Computed values

## zinc(II) selenide (F-43m), Shockley partial of 90° character, 1/6⟨112⟩(111) slip system, line along ⟨110⟩, most stable core structure found, dipole array with a core–core distance of 19 Å
r2SCAN results
remark: not checked against measurements
shortest Zn–Se bond in the Zn dislocation core: 2.34 Å
maximum Zn–Se bond length at the Zn core: 2.61 Å